[PBEsol] trigonal Au2In3 [P-3m1]: bulk modulus = 70 GPa
[TM] orthorhombic WReSSe3 [Pmn21], 2D sheet, 1L (remark: doubtful: the cells may differ in a second way, such as a distortion that only some of them made, so their differences needn't come from the stated change): density of states within about 0.2 eV of the Fermi level = 0.469 states/eV per atom
[r2SCAN] orthorhombic SnSi5C6 [Pmm2], Bi incorporated on the Sn sublattice, on 1 of 6 sublattice sites: lattice constant a = 3.156 Å, lattice constant b = 9.540 Å, lattice constant c = 4.461 Å, mean distance from the doped site to its 4 nearest neighbours = 2.195 Å, change in volume per atom = 0.397 %
[PBEsol+DMFT] monoclinic NiAg2Ir4 [Cm]: largest lasting moment of a d shell in the paramagnet = 0.152 μB, largest instantaneous moment of a d shell = 1.052 μB, mass enhancement of the quasiparticles = 1.120
[PBEsol] Hf2MnIr [P4/mmm]: lowest optical phonon at the zone centre (negative if imaginary) = 91.19 cm⁻¹
[r2SCAN] Na2PbMnCl6 [R3], neutral Mn-on-Cl antisite (site 2 of 2), 30-atom cell: net spin moment of the cell = 19 μB, largest spin moment on one atom = 4.551 μB
[r2SCAN+rVV10] monoclinic OsHCl6 [C2/m], Ir incorporated on the Os sublattice, on 1 of 4 sublattice sites: lattice constant a = 6.147 Å, lattice constant b = 10.43 Å, lattice constant c = 6.017 Å, mean distance from the doped site to its 6 nearest neighbours = 2.306 Å, change in volume per atom = -0.928 %
[PBEsol] tetragonal CaAg2Zn2 [I4/mmm]: volume = 19 Å³/atom
[r2SCAN] orthorhombic HfTi2O (1 0 0) surface [Cmmm], film thickness 6.9 Å: mean distance to the nearest neighbour = 2.132 Å, distance between the film's outermost nuclei = 4.923 Å, shortest distance between two atoms = 2.061 Å
[PBEsol] CaPt4Ge2 [P42/mnm], (001) surface, 9.8 Å film: surface energy = 1.5 J/m2
[r2SCAN] trigonal Al3NiPt [P3m1]: density of states within about 0.4 eV of the Fermi level = 0.218 states/eV per atom, energy of mixing from Al3Ni2 and Al3Pt2 in the P-3m1 structure = 13.69 meV/atom
[SOGGA] SbAs3Se6 [Pmc21]: mean electron effective mass = 0.24 m_e